Calculated properties

crystal  symmetry  system  theory  remark  result  experiment
P substituting for Cl in free-standing monolayer BiOCl  -  -  rev-vdW-DF2  such values missed their lab check  (+2/-2) defect level above the top of the valence band 1.92 eV; (+2/-2) defect level below the bottom of the conduction band 0.83 eV; CTL (+2/-2) w.r.t. vacuum -5.74 eV  -
elemental silicon-I  -  Pt–S defect pair (PtSi–SSi), net spin moment: 0 μB for charge +2, 1 μB for charge +1  DFT-r2SCAN  this method missed its lab check  (+2/+1) defect level above the top of the valence band 0.12 eV; (+2/+1) defect level below the bottom of the conduction band 0.66 eV  -
monoclinic gallia  -  Zn replacing Ga (ZnGa), on Ga bonded to 4 O at 1.84 Å on average, magnetization 1 μB per cell at charge 0 and 0 μB per cell at charge -1, not the lowest-energy form at charge -1  DFT-HSE06  -  (0/-1) defect level above the top of the valence band 1.01 eV; (0/-1) defect level below the bottom of the conduction band 3.20 eV  Ga2O3 (β, C2/m): defect level above the valence band 0.79 eV (film, for Zn, deep acceptor, Zn on Ga site, Mg-Zn co-doped, optical absorption)
bixbyite indium sesquioxide  -  C–H defect pair (C_O–H_i), total magnetic moment 0 μB for q = +3 and 1 μB for q = +2, metastable configuration at q = +3  DFT-HSE06  it has rearranged away from the named sites; one charge is never the lowest (negative U)  (+3/+2) defect level above the top of the valence band 1.34 eV; (+3/+2) defect level below the bottom of the conduction band 1.27 eV  -
ordered Ga0.875Al0.125As  F-43m  Sn replacing Al (SnAl), atomically ordered alloy  r2SCAN with HSE06 band edges + a hydrogenic model with r2SCAN's band mass  spin-orbit coupling matters here, and is left out; this method missed its lab check  (+1/0) defect level above the top of the valence band 1.48 eV; (+1/0) defect level below the bottom of the conduction band 0.01 eV  -
ordered Sc0.125Al0.875N  Cm  Cl interstitial (Cl_i), atomically ordered alloy  r2SCAN with HSE06 band edges  a lower state may be missing; not converged with the cell's size; the host's gap may be too narrow  (+1/-1) defect level above the top of the valence band 3.15 eV; (+1/-1) defect level below the bottom of the conduction band 2.19 eV  -
As on W's site in free-standing monolayer 2H-WSe2  -  -  DFT-HSE06  a charge is only barely stable; such values missed their lab check  (+1/0) defect level above the top of the valence band 0.13 eV; (+1/0) defect level below the bottom of the conduction band 1.95 eV; CTL (+1/0) w.r.t. vacuum -5.34 eV  -
zircon (ZrSiO4)  -  Pt interstitial (Pt_i)  DFT-HSE06  a lower state may be missing; spin-orbit coupling matters here, and is left out; less sure for a partly filled d or f shell; a charge may not be stable; the host's gap may be too narrow; this method missed its lab check  (+1/0) defect level above the top of the valence band 3.01 eV; (+1/0) defect level below the bottom of the conduction band 3.44 eV  -
ordered In0.25Al0.75As  P-43m  Hf replacing Al (HfAl), atomically ordered alloy  r2SCAN with HSE06 band edges + a polaron self-interaction correction  spin-orbit coupling matters here, and is left out; less sure for a partly filled d or f shell; this method missed its lab check  (+1/0) defect level above the top of the valence band 1.61 eV; (+1/0) defect level below the bottom of the conduction band 0.54 eV  -
MgZn3Se4  P-43m  P on Mg's site, an ordered alloy  DFT-HSE06  a charge may not be stable; the host's gap may be too narrow  (+3/+2) defect level above the top of the valence band 0.57 eV; (+3/+2) defect level below the bottom of the conduction band 2.07 eV; (+2/+1) defect level above the top of the valence band 0.68 eV; (+2/+1) defect level below the bottom of the conduction band 1.96 eV  -
S-site In in free-standing 1T-SnS2 single layer  -  -  rev-vdW-DF2  the same atoms are lower as another defect; such values missed their lab check  (+1/0) defect level above the top of the valence band 1.07 eV; (+1/0) defect level below the bottom of the conduction band 0.42 eV; CTL (+1/0) w.r.t. vacuum -5.88 eV; (0/-1) defect level above the top of the valence band 1.48 eV; (0/-1) defect level below the bottom of the conduction band 0.00 eV; CTL (0/-1) w.r.t. vacuum -5.47 eV  -
ordered Mg0.5Zn0.5O  Pmc2_1  Er replacing Zn (ErZn), atomically ordered alloy  DD-RSH-CAM + a hydrogenic model with r2SCAN's band mass  the host's gap may be too wide; this method missed its lab check; 4f levels left out  (+1/0) defect level above the top of the valence band 5.65 eV; (+1/0) defect level below the bottom of the conduction band 0.08 eV  -
Pt on Se's site in free-standing monolayer InSe  -  -  dielectric-dependent range-separated hybrid r2SCAN  such values missed their lab check  (0/-1) defect level above the top of the valence band 3.01 eV; (0/-1) defect level below the bottom of the conduction band 0.17 eV; CTL (0/-1) w.r.t. vacuum -3.93 eV  -
wurtzite gallium(III) nitride  P6_3mc  P–F defect pair (P_N–F_i), total magnetic moment 1 μB for q = +2 and 0 μB for q = +1, metastable configuration at q = +1  DD-r2SCAN  it has rearranged away from the named sites; one charge is never the lowest (negative U)  (+2/+1) defect level above the top of the valence band 1.88 eV; (+2/+1) defect level below the bottom of the conduction band 1.81 eV  -
monoclinic ZrO2  P21/c  Mg on Zr's site, net spin 1 μB at charge +1 and 0 μB at charge 0  DFT-HSE06  the same atoms are lower as another defect; the host itself traps this carrier about as well  (+1/0) defect level above the top of the valence band 0.70 eV; (+1/0) defect level below the bottom of the conduction band 4.59 eV  -
Ge4SeS3  P-1  Si on Se's site, an ordered alloy  DD-RSH-CAM  a charge may not be stable  (+4/+2) defect level above the top of the valence band 0.14 eV; (+4/+2) defect level below the bottom of the conduction band 1.43 eV; (+2/+1) defect level above the top of the valence band 0.34 eV; (+2/+1) defect level below the bottom of the conduction band 1.24 eV; (+1/0) defect level above the top of the valence band 0.39 eV; (+1/0) defect level below the bottom of the conduction band 1.19 eV  -
ordered Hf0.5Zr0.5O2  Cmmm  Mn interstitial (Mn_i)  DFT-HSE06  a lower state may be missing; less sure for a partly filled d or f shell; a charge may not be stable; an unsure finite-size correction; the carriers may be the host's own; the host's gap may be too narrow; this method missed its lab check  (+5/+4) defect level above the top of the valence band 0.05 eV; (+5/+4) defect level below the bottom of the conduction band 5.30 eV  -
wurtzite BeO  P63mc  vacancy of Be, net spin 2 μB at charge 0 and 1 μB at charge -1  DFT-HSE06  -  (0/-1) defect level above the top of the valence band 1.77 eV; (0/-1) defect level below the bottom of the conduction band 7.79 eV  -
rutile stannic oxide  P4_2/mnm  Zn replacing Sn (ZnSn), net spin moment: 1 μB for charge -1, 0 μB for charge -2  HISS  this method missed its lab check  (-1/-2) defect level above the top of the valence band 1.93 eV; (-1/-2) defect level below the bottom of the conduction band 2.12 eV  -
wurtzite AlN  P63mc  interstitial N, net spin 0 μB at charge +3 and 1 μB at charge +2  DD-r2SCAN  -  (+3/+2) defect level above the top of the valence band 0.47 eV; (+3/+2) defect level below the bottom of the conduction band 6.18 eV  -
an extra Ni atom in amorphous TiSi2O6  -  mean over cells' lowest sites  r2SCAN+rVV10 on r2SCAN geometries  not checked against measurements; a learned potential made the glass  (+2/+1) defect level above the top of the valence band 2.12 eV  -
rutile titania  -  Zn replacing Ti (ZnTi), net spin moment: 1 μB for charge -1, 0 μB for charge -2  DD-r2SCAN  one charge is never the lowest (negative U); depends on the cell's size; the host itself traps this carrier about as well  (-1/-2) defect level above the top of the valence band 0.39 eV; (-1/-2) defect level below the bottom of the conduction band 3.09 eV  -
Ca adatom on a freestanding 2H-WS2 monolayer  -  -  dielectric-dependent range-separated hybrid r2SCAN  a shallow level, mostly set by the cell's size; depends on the cell's size; such values missed their lab check  (+1/0) defect level above the top of the valence band 2.10 eV; (+1/0) defect level below the bottom of the conduction band 0.83 eV; CTL (+1/0) w.r.t. vacuum -4.33 eV  -
periclase (magnesia)  -  C replacing O (CO), net spin moment: 2 μB for charge 0, 1 μB for charge -1  DFT-r2SCAN  this method missed its lab check  (0/-1) defect level above the top of the valence band 3.03 eV; (0/-1) defect level below the bottom of the conduction band 2.67 eV  -
zinc-blende boron monophosphide  -  Cd replacing B (CdB)  DFT-HSE06  not converged with the cell's size; not checked against measurements  (+1/0) defect level above the top of the valence band 0.22 eV; (+1/0) defect level below the bottom of the conduction band 1.75 eV; (0/-1) defect level above the top of the valence band 0.73 eV; (0/-1) defect level below the bottom of the conduction band 1.23 eV  -
ordered Ga0.125Al0.875N  Cm  Mn interstitial (Mn_i), atomically ordered alloy  G₀W₀@r2SCAN + r2SCAN relaxation energies  a lower state may be missing; less sure for a partly filled d or f shell; the host's gap may be too narrow; not converged with the cell's size; not checked against measurements  (+2/+1) defect level above the top of the valence band 2.81 eV  -
alpha-Al2O3  R-3c  Zr on Al's site next to interstitial H, in its lowest form at each charge  DD-r2SCAN  the pair may not be bound; not checked against measurements  (+2/0) defect level above the top of the valence band 5.31 eV; pressure coefficient of the (+2/0) transition level relative to the valence band maximum -10 meV/GPa; shift per unit pressure of the (+2/0) trap depth measured from the conduction band edge, E_C − E_T 60 meV/GPa  -
one extra Fe atom in 7% F fluorosilicate glass (SiOF)  -  ground-state site in each structural model, averaged over models  r2SCAN+rVV10 on r2SCAN geometries  not checked against measurements; the glass is a bond-switching model; inside a band  (+3/+2) defect level above the top of the valence band -1.32 eV  -
zinc-blende ZnSe  F-43m  K on Zn's site  DFT-HSE06  a charge may not be stable; the host's gap may be too narrow; not checked against measurements  (+1/0) defect level above the top of the valence band 0.45 eV; (+1/0) defect level below the bottom of the conduction band 1.97 eV; (0/-1) defect level above the top of the valence band 0.60 eV; (0/-1) defect level below the bottom of the conduction band 1.82 eV  -
monoclinic arsenic(III) selenide  -  Au interstitial (Au_i)  DFT-HSE06  a lower state may be missing; spin-orbit coupling matters here, and is left out; less sure for a partly filled d or f shell; this method missed its lab check  (+1/-1) defect level above the top of the valence band 1.57 eV; (+1/-1) defect level below the bottom of the conduction band 0.47 eV  -
diamond-cubic germanium  Fd-3m  Al–S defect pair (AlGe–SGe), ground-state structure at each charge state q  DD-r2SCAN  -  (0/-1) defect level above the top of the valence band 0.60 eV; pressure coefficient of the (0/-1) transition level relative to the valence band maximum -7 meV/GPa; shift per unit pressure of the (0/-1) trap depth measured from the conduction band edge, E_C − E_T 56 meV/GPa  -
cubic SrTiO3  Pm-3m  Sc on Sr's site  DD-RSH-CAM  less sure for a partly filled d or f shell; this method missed its lab check  (+1/0) defect level above the top of the valence band 3.88 eV; (+1/0) defect level below the bottom of the conduction band 0.39 eV  -